We ran DFT-r2SCAN on half-Heusler MgPtSb (space group F-43m) and found that its average interband contribution to Im(ε) in the 800–2500 nm range is 9.5.
When Ge2SnTe3 (space group P-3m1) is calculated with r2SCAN+rVV10, the distance to the convex hull is 36 meV per atom, the atomization energy per atom is 3.29 eV atom⁻¹, the density is 6.43 g cm⁻³ and the E_form (SOC) is -0.095 eV atom⁻¹.
We ran DFT-r2SCAN on Y6Ru5Rh (space group Immm) and found that its rigidity modulus is 50.9 GPa, its E-modulus is 134 GPa, its Poisson's ratio (μ) is 0.31, its density is 8.08 g cm⁻³, its bulk modulus under hydrostatic loading is 119 GPa and its AU is 0.44.
When Y2Pt9Cu (space group P4/mmm) is calculated with DFT-r2SCAN, the Re εr at 633 nm wavelength is 8.7 and the Im(ε) at 633 nm is 23.